Calculated properties

Crystal, Space group, System, Functional, Mean density of states in a window of roughly ±0.4 eV centred on EF [states/eV per atom]
Sr2IrCoSi2, P-4m2, "point defect Ir_Si^{×}, supercell size: 24 atoms", r2SCAN+rVV10, 0.611
YSc2AlC, P4/mmm, -, r2SCAN+SOC, 0.297